{"compound": "CO₂ adsorbed on hydroxylated monoclinic HfO₂(001) with 7.6 × 10¹⁴ bridging OH per cm²", "system": "coverage 0.95 per nm², intact", "method": "HSE06-D3//r2SCAN+rVV10", "remark": "not checked against measurements; a bond of the surface opens", "Ead (negative values indicate attraction to the surface) [eV]": -0.76}
{"compound": "reaction Al(N(CH3)2)2(iPr-amd)* → Al(N(CH3)2)2* + iPr-amd* on Al/Cu-terminated θ-CuAl2(101)", "system": "iPr-amd: N,N'-diisopropylacetamidinate", "method": "RPBE//rev-vdW-DF2", "remark": "this method puts whole depositions too far uphill", "reaction energy at infinite separation of the adsorbed species [eV]": 0.27}
{"compound": "zinc-blende GaAs", "space_group": "F-43m", "system": "S on As's site next to interstitial H, net spin 0 μB at charge +2 and 1 μB at charge +1, in a metastable form at charge +1", "method": "DD-r2SCAN", "remark": "one charge is never the lowest (negative U); the pair isn't bound at some charges; such barriers missed their lab check, and real ones can be far lower", "Marcus activation energy for electron capture by the defect in charge state +2 [eV]": 0.01, "Eb,p (classical, CC diagram, q = +1 before capture) [eV]": 0.16, "activation barrier for capture of a hole at charge +1, Marcus model [eV]": 0.17}
{"compound": "a-In–Ga–Zn–O with cation ratio In:Ga:Zn = 2:3:1", "system": "In atom (with a share of the trapped electrons; neighbours O at 2.07, 2.12 and 2.17 Å; nearest metal In at 2.77 Å; 1.47 Å from the defect) at an O vacancy with one H 2.6 Å away (charge -1; as H on metal; the missing O was bonded to 3 In; the metals nearest to the vacant site are In at 1.5 Å, In at 2.0 Å, In at 2.3 Å, Ga at 3.1 Å and Zn at 3.2 Å)", "method": "LAK ΔSCF on r2SCAN geometries", "remark": "not checked against measurements; a learned potential made the glass; metals trap two of the electrons, and in HSE06 such forms are almost never as stable as charge +1; without the cell's charged background, about 0.2 eV higher per unit of positive charge", "ΔBE(In 3d) relative to the In mean in the defect-free film [eV]": -0.72}
{"compound": "bixbyite indium oxide", "system": "gallium–tungsten defect pair (Ga_In–W_In), charge +3, on the In site with 6 O at 2.13 to 2.23 Å, atom: Ga with 5 O at 1.89 to 2.07 Å, part of the defect", "method": "PBEsol ΔSCF on r2SCAN geometries", "remark": "such values missed their lab check, which had only other elements", "Ga 2p core-level shift with respect to Ga_In in the 0 charge state [eV]": 1.09}
{"compound": "hydroxylated anatase TiO2(001), with 4.7 terminal OH per nm²", "system": "surface O atom (bonded to Ti, and to Al of the adsorbate; 0.1 Å below the adsorbate-free surface's top heavy atom) beside the adsorbed product of the step O-H* + AlMe2(OiPr) → O-AlMe(OiPr)* + CH4, coverage 0.78 per nm²", "method": "r2SCAN ΔSCF on r2SCAN+rVV10 geometries", "remark": "its lab check passed, but had no case like this; the real surface's full reconstruction is left out; the product may have lower forms", "O 1s binding energy (referenced to the vacuum level of the adsorbate-free surface, calibrated to one measured line) [eV]": 535.52, "XPS chemical shift of O 1s from the substrate component [eV]": -0.13, "O 1s initial-state shift vs. the substrate line [eV]": -0.79, "final-state (screening) contribution to the O 1s binding energy shift from the substrate line [eV]": 0.66}
{"compound": "amorphous oxide of In and Ga in the atomic ratio 1:2", "system": "O atom (bonded to 3 In and 1 Ga; 3.26 Å from the defect) at an O vacancy holding two H (charge +2; as one H on metal and a hydroxyl; the missing O was bonded to 2 In and 1 Ga; nearest metals Ga at 1.9 Å, In at 2.3 Å, In at 2.4 Å, In at 3.4 Å and Ga at 3.5 Å)", "method": "HSE06 on r2SCAN geometries", "remark": "such values missed their lab check; a learned potential made the glass; includes a lasting rearrangement of the glass", "¹⁷O C_Q [MHz]": 2.88}
{"compound": "vapor-phase ligand metathesis of BHCl₂ with SiH₄ giving BH₂Cl and SiH₃Cl", "method": "CCSD(T)//ωB97X-D3(BJ)", "remark": "not checked against measurements", "activation enthalpy ΔH‡ at 298 K for the singlet pathway from isolated reactants [kJ/mol]": 90.5}
{"compound": "4H-SiC slab with a bare (112̄0) face", "system": "C atom (in C2H3O2; bonded to 2 O and C, and to C of the surface) of reacted acetic acid (split into C2H3O2 (on C and Si) and H (on C)), coverage 0.93 per nm²", "method": "HSE06 ΔSCF on r2SCAN+rVV10 geometries", "remark": "other products may be lower", "C 1s binding energy (referenced to the vacuum level of the adsorbate-free surface, calibrated to one measured line) [eV]": 293.53, "XPS chemical shift of C 1s from the substrate component [eV]": 5.63}
{"compound": "zincblende boron nitride", "system": "carbon–silicon defect pair (C_N–Si_B), charge +1, spin 1/2, about C3v symmetry, nucleus: Si with 3 N at 1.69 Å and 1 C at 1.74 Å, part of the defect, 1.74 Å from the atom with the most spin", "method": "r2SCAN on HSE06 geometries", "remark": "probably depends on the cell's size; the isotropic part lacks core polarization", "isotropic hyperfine constant a(²⁹Si) [MHz]": -53.0, "²⁹Si dipolar hyperfine coupling T (A∥ = a_iso + 2T) [MHz]": -12.1}
{"compound": "cubic InP (indium phosphide)", "space_group": "F4̄3m, No. 216", "system": "PKA on the In sublattice, bonded to 4 P, 144-atom cell at 0 K, kicked about 3° off [111], 3° from pointing at a bonded neighbour, on a line that passes 0.1 Å from the P atom 2.5 Å ahead", "method": "r2SCAN molecular dynamics", "remark": "not checked against measurements; from the kinematics of one head-on collision with a free atom", "threshold H ion energy for any lasting displacement damage [eV]": 330, "threshold He ion energy for any lasting displacement damage [eV]": 87.6, "threshold B ion energy for any lasting displacement damage [eV]": 36.2, "threshold F ion energy for any lasting displacement damage [eV]": 23.4, "threshold Ar ion energy for any lasting displacement damage [eV]": 14.9, "threshold As ion energy for any lasting displacement damage [eV]": 11.9}
{"compound": "bare Mo(110) surface", "system": "C atom (bonded to H and 2 C, and to Mo of the surface; C-C 1.43 to 1.45 Å, C-surface Mo 2.53 Å; one of 3 alike) of intact adsorbed benzaldehyde, coverage 0.89 per nm²", "method": "PBEsol ΔSCF on r2SCAN+rVV10 geometries", "remark": "not checked against measurements", "core-level C 1s binding-energy shift (relative to C bonded to H and 2 C in gaseous benzaldehyde, a mean over 3 such atoms, after adding the adsorbate-free surface's work function) [eV]": -1.35}